gas-phase reaction Sn(OEt)4 + NH3 → Sn(NH2)(OEt)3 + EtOH | CCSD(T)//PBE0-D3(BJ) (remark: not checked against measurements) | enthalpy of reaction at 298 K 23.7 kJ/mol
gas-phase reaction GaH2(NEt2) → GaH3 + EtN=CHMe | r2SCAN-D4//PBE0-D3(BJ) (remark: not checked against measurements) | enthalpy of reaction at 298 K 126.2 kJ/mol
gas-phase reaction CHCCHCCF2 → CHCCCCF2 + H | ωB97M(2)//PBE0-D3(BJ) | enthalpy of reaction at 298 K 344.5 kJ/mol
the gas-phase protolysis AlF3 + N2H4 → Al(NH2NH)F2 + HF | PW6B95-D3(BJ)//ωB97X-D3(BJ) | ΔH_rxn at 298 K 62.7 kJ/mol
the gas-phase reaction ZnMe(StBu) → ZnMe(SH) + Me2C=CH2 | ωB97M-V//PBE0-D3(BJ) (remark: not checked against measurements) | enthalpy of reaction at 298 K 62.3 kJ/mol | reaction Gibbs energy, ΔrG, at T = 298 K and p = 1 bar 9 kJ/mol | reaction Gibbs energy, ΔrG, at T = 500 K and p = 1 bar -29 kJ/mol | reaction Gibbs energy, ΔrG, at T = 700 K and p = 1 bar -67 kJ/mol
the gas-phase reaction Ir(EtCp)(chd) → Ir(CH3)(chd) + cyclo[C(CH2)CHCHCHCH], chd: 1,3-cyclohexadiene | ωB97M-V//PBE0-D3(BJ) (remark: not checked against measurements) | enthalpy of reaction at 298 K 353.0 kJ/mol
gas-phase reaction Ge(OEt)4 + NH3 → Ge(NH2)(OEt)3 + EtOH | CCSD(T)//PBE0-D3(BJ) (remark: not checked against measurements) | enthalpy of reaction at 298 K 28.8 kJ/mol
the gas-phase reaction Ga(iPr)3 + H2O → Ga(iPr)2(OH) + C3H8 | CCSD(T)//PBE0-D3(BJ) (remark: not checked against measurements) | enthalpy of reaction at 298 K -94.3 kJ/mol
gas-phase reaction SiBr2 → SiBr + Br | ωB97M-V//PBE0-D3(BJ) | enthalpy of reaction at 298 K 359.3 kJ/mol
BBr₃ + AlCl₃ → BBr₂Cl + AlBrCl₂ (gas-phase ligand exchange) | PBE0-D3(BJ)//ωB97X-D3(BJ) (remark: not checked against measurements) | ΔH_rxn at 298 K -10.4 kJ/mol
Hf(CH₃O)₄ + AlH₃ → HfH(CH₃O)₃ + AlH₂(CH₃O) (gas-phase ligand exchange) | r2SCAN-D4//ωB97X-D3(BJ) (remark: not checked against measurements) | ΔH_rxn at 298 K 21.9 kJ/mol
gas-phase reaction Pb(OMe)2 → PbH(OMe) + HCHO | ωB97M-V//PBE0-D3(BJ) in PySCF (remark: not checked against measurements) | enthalpy of reaction at 298 K 142.0 kJ/mol
gas-phase reaction BH2OC(CF3)(CHC(CF3)(O)) → BHOC(CF3)(CHC(CF3)(O)) + H | CCSD(T)//PBE0-D3(BJ) (remark: not checked against measurements) | enthalpy of reaction at 298 K 184.8 kJ/mol
the gas-phase reaction SiI3OC(CH3)(CHC(CH3)(O)) → SiI2OC(CH3)(CHC(CH3)(O)) + I | r2SCAN-D4//PBE0-D3(BJ) | enthalpy of reaction at 298 K 127.7 kJ/mol
gas-phase reaction PH2(iPr) → PH + C3H8 | CCSD(T)//PBE0-D3(BJ) (remark: not checked against measurements) | enthalpy of reaction at 298 K 187.9 kJ/mol
gas-phase reaction SiCl3N(C(CH3)(NCH(CH3)2))(CH(CH3)2) → CH3CH(CH3)NC(CH3)NC(CH3)CH3 + SiHCl3 | optB88-vdW//PBE0-D3(BJ) (remark: not checked against measurements) | enthalpy of reaction at 298 K 149.6 kJ/mol